| formula | symmetry | system | functional | result |
|---|---|---|---|---|
| MoAs2 | No. 36 | - | rMS-RPBEl | density of states within about 0.2 eV of the Fermi level 0.176 states/eV per atom |
| LaIrCu | No. 74 | - | MS-PBEl | density of states within about 0.2 eV of the Fermi level 0.462 states/eV per atom |
| B4N2AsSb | No. 115 | - | HSE06 | density of states within about 0.2 eV of the Fermi level 0.064 states/eV per atom |
| Ti2N2Te | No. 164 | - | LDA | density of states within about 0.2 eV of the Fermi level 0.333 states/eV per atom |
| Hf2NbSe2Te4 | No. 156 | biaxially strained by +3% in the (0001) plane | MN12-SX | density of states within about 0.2 eV of the Fermi level 0.245 states/eV per atom |
| TaSn2S4Se2 | No. 156 | - | r2SCAN+D3(BJ) | density of states within about 0.2 eV of the Fermi level 0.288 states/eV per atom |
| Zr3Si | No. 59 | - | r2SCAN | density of states within about 0.2 eV of the Fermi level 0.639 states/eV per atom |
| Ba2IrO4 | No. 139 | biaxially strained by +2% in the (001) plane | r2SCAN | density of states within about 0.2 eV of the Fermi level 0.558 states/eV per atom; energy relative to the unstrained cell 11.03 meV/atom; mean in-plane stress, positive in tension 5.372 GPa |
| MgAu5Ag2 | I4/mmm | -0.75% biaxial strain in the (100) plane | MS-B86bl | density of states within about 0.2 eV of the Fermi level 0.290 states/eV per atom |
| MgIn2GeN4 | No. 25 | - | BLYP | density of states within about 0.2 eV of the Fermi level 0.052 states/eV per atom |
| PbSiC2 | No. 25 | cell parameters taken from SnSiC2 | r2SCAN+rVV10 | density of states within about 0.2 eV of the Fermi level 0.281 states/eV per atom |
| Zr2CoNiSi2 | No. 12 | uniaxial strain ∥ [100]: +1.5% | HSE12s | density of states within about 0.2 eV of the Fermi level 0.372 states/eV per atom; energy relative to the unstrained cell 2.928 meV/atom; uniaxial stress, positive in tension 4.256 GPa |